First-principles data

Within r2SCAN, the cobalt nickel silicide CoNiSi2 in P2_1, #4 is found to have a ⟨d⟩ from the Ni site to its 13 NNs of 2.529 Å.